First-principles data

Compound, Symmetry, Method, Average DOS within approximately ±0.4 eV of the Fermi level [states/eV per atom], Spin polarization ratio near the Fermi energy [%], Maximum site-projected spin moment [Bohr magnetons]
tetragonal CoCu3, I4/mmm, DFT (PBEsol), 1.040, -68.34, 1.370